{"compound": "β-Si3N4(0001) with 6.0 NH2 and 6.0 NH per nm²", "system": "band of the symmetric C-H stretch of CH3 bonded to C (2 modes per cell) at the reacting site after the step Ru(dmbd)(CO)3 → Ru(dmbd)(CO)2* + CO (dmbd = 2,3-dimethylbutadiene), 1.5 nm² cell", "method": "r2SCAN+rVV10", "remark": "the product may have lower forms", "avg. bond length (stretching bonds) [Å]": 1.096, "longitudinal Cartesian force constant between the bonded atoms [eV/Å²]": 29.1}
{"compound": "(101)-oriented alpha-cristobalite SiO2 with 4.9 Q3 Si-OH surface sites per nm²", "system": "band of the antisymmetric C-H stretch of CH3 bonded to N (the lower in wavenumber of 2 such; 6 modes per cell) at the reacting site after the step Ge-O-H* + Hf(NMe2)4 → Ge-O-Hf(NMe2)3* + HNMe2 (earlier: GeCl4 binds at O-H and loses Cl as HCl, then H2O replaces the grafted group's Cl with OH, releasing HCl (three times)), cell area 1.6 nm²", "method": "rev-vdW-DF2", "remark": "the product may have lower forms", "avg. bond length (stretching bonds) [Å]": 1.110}